Calculated properties

Within r2SCAN+rVV10, Bi/Cu(100) (single adatom) is found to have a distance to the nearest Cu atom (at its lowest site) of 2.63 Å, a height above the clean surface's outermost atom (at its lowest site) of 1.93 Å, a Bader charge (at its lowest site) of 0.07 e and a magnitude of its Hirshfeld spin moment (at its lowest site) of 0.00 μB.